Calculated properties

With PBEsol on rescaled r2SCAN geometries, we obtain for the Mn_Cu–P_Cu defect pair in Cu (Fm$\bar{3}$m) (separated by 2.56 Å, their lattice sites by 2.53 Å, 4 host atoms adjacent to both, 108-site supercell) (remark: the same calculation in r2SCAN missed its lab check on indium's pairs in Cu and Ag) a binding energy of the complex (positive if association is favoured) of 0.115 eV.